W$_{2}$Au$_{10}$ZnPd$_{3}$ intermetallic in Amm2, no. 38 was studied in TM (remark: doubtful: it includes the strain energy of another functional's geometry), where its energy of mixing ΔE$_{mix}$ (reference states: WAu$_{5}$Pd$_{2}$ and WAu$_{5}$Zn$_{2}$, both in space group Fmmm) equals -9.301 meV/atom.